{"compound": "delta-CsPbI3", "method": "r²SCAN0", "computed least direct gap [eV]": 4.19}